First-principles data

formula & symmetry & system & functional & mean atomic volume [Å³ per atom] \\
\hline
orthorhombic BeGeCTe & I212121 & uniaxially strained by -2.4% along [100] & PET-OMAD-S (machine-learned potential) & 16 \\
orthorhombic Si2CGe & Pmn21 & biaxially strained by +0.75% in the (001) plane & DFT-PBEsol & 15 \\